Computed values

Formula & Space group & Method & Remark & Bulk modulus [GPa] \\
\hline
GaAl$_{4}$Zn$_{3}$ & R$\bar{3}$m, #166 & MACE-MPA-0 (machine-learned potential) & - & 68 \\
ZnAg$_{4}$Mg$_{2}$Ba & R$\bar{3}$m, #166 & PET-OMAD-S (machine-learned potential) & - & 46 \\
ScSb$_{3}$Se$_{4}$Te$_{2}$ & Pm, #6 & PET-OMat-S+D3(BJ) (machine-learned potential) & - & 34 \\
SrSe$_{3}$ & P$\bar{4}$2$_{1}$m, #113 & DFT-PBEsol & - & 41 \\
Al$_{3}$Ni$_{2}$Ru$_{2}$Ti & Amm2, #38 & MACE-MPA-0 (machine-learned potential) & - & 187 \\
IrNiSi & P4/nmm & PET-OMat-S (machine-learned potential) & - & 220 \\
CdCuCsSe$_{2}$ & Cmme, #67 & PET-OMAD-S (machine-learned potential) & - & 20 \\
AlCuIrNb & F$\bar{4}$3m, #216 & PET-OMat-S+D3(BJ) (machine-learned potential) & - & 214 \\
Ir$_{6}$MnTi$_{5}$ & P2/m, #10 & DFT-r2SCAN & not the ground state & 236 \\
RbSrSb & P4/nmm & DFT-PBEsol & - & 16 \\
B5P2AsSb2 & C2 & DFT-PBEsol & - & 135 \\
NiRuSr$_{2}$Si$_{2}$ & P$\bar{4}$m2, #115 & DFT-r2SCAN & - & 39 \\
RhPdNiAl & F-43m & SevenNet-l3i5 (machine-learned potential) & - & 200 \\
Cu$_{5}$Pt$_{2}$ & C2/c, #15 & MEAM (force field) & - & 163 \\
M'-type lutetium tantalate & - & MACE-MPA-0 (machine-learned potential) & doubtful: this method may have relaxed the cell to another structure than the given one & 135 \\
InNi$_{2}$Zr$_{2}$ & Cmmm, #65 & DFT-PBEsol & - & 124 \\
MoNi4 & I4/m & DFT-PBEsol & - & 253 \\
PtBa$_{2}$As$_{2}$ & C2/m, #12 & PET-OMat-S (machine-learned potential) & - & 47 \\
Zr$_{5}$Se$_{2}$S$_{2}$ & C2/m, #12 & MACE-MPA-0 (machine-learned potential) & - & 74 \\
ZrSe2 & Fd-3m & PET-OMAD-S (machine-learned potential) & - & 38 \\
Hf3ZrIr2Ga6 & R3m & PET-OMat-S (machine-learned potential) & - & 146 \\
InBi$_{3}$Te$_{6}$ & Cmc2$_{1}$, #36 & PET-OMat-S (machine-learned potential) & - & 23 \\
TaMo3Se8 & Pmm2 & GFN1-xTB (tight binding) & - & 49 \\
Th2PAsO & P2/m & SevenNet-l3i5 (machine-learned potential) & - & 91 \\